Calculated properties

At the r²SCAN+D3(BJ) level, a neutral Hf vacancy (site 4 of 4) in Hf4SnS7Se3 in P3m1 (45-atom cell) shows an average outward relaxation of the first-neighbor shell around the defect of 0.397 Å and a maximum host-atom displacement of 0.789 Å.

According to DFT-r2SCAN, neutral antisite tantalum on the barium sublattice (Ta_Ba) in rhombohedral double perovskite Ba2BiTaO6 (calculated in a cell of 40 atoms) has an average outward relaxation of the first-neighbor shell around the defect of -0.835 Å and a maximum host-atom displacement of 0.906 Å.

At the DFT-r2SCAN level, a neutral vacant platinum site (Va_Pt) (site 1 of 3) in Ca2Pt4AgGa3 intermetallic in P-4m2 (calculated in a cell of 30 atoms) shows an average outward relaxation of the first-neighbor shell around the defect of -0.137 Å and a maximum host-atom displacement of 0.141 Å.

According to DFT-HSE06, a neutral I vacancy (next to 1 I and 3 Sr) in SrI4 in P-1 (30-atom cell) has an average outward relaxation of the first-neighbor shell around the defect of 0.049 Å and a maximum host-atom displacement of 1.046 Å.

At the DFT-r2SCAN level, neutral antisite palladium on the magnesium sublattice (Pd_Mg) in MgPd2Cu intermetallic in P4/mmm (calculated in a cell of 32 atoms) shows an average outward relaxation of the first-neighbor shell around the defect of 0.004 Å and a maximum host-atom displacement of 0.042 Å.

According to DFT-r2SCAN, a neutral vacant platinum site (Va_Pt) in Mg3Pt2PdGa3 intermetallic in P31m (calculated in a cell of 27 atoms) has an average outward relaxation of the first-neighbor shell around the defect of 0.008 Å and a maximum host-atom displacement of 0.100 Å.

According to DFT-r2SCAN, a neutral vacant nitrogen site (Va_N) in scandium zirconium nitride (ScZr4N) in P-1 (calculated in a cell of 36 atoms) has an average outward relaxation of the first-neighbor shell around the defect of 0.049 Å and a maximum host-atom displacement of 0.079 Å.

At the DFT-r2SCAN level, neutral antisite antimony on the gold sublattice (Sb_Au) (next to 1 Ga, 4 Sb and 1 Sn) in gold gallium tin antimonide (Au4GaSnSb2) in I4/mmm (calculated in a cell of 32 atoms) shows an average outward relaxation of the first-neighbor shell around the defect of 0.097 Å and a maximum host-atom displacement of 0.136 Å.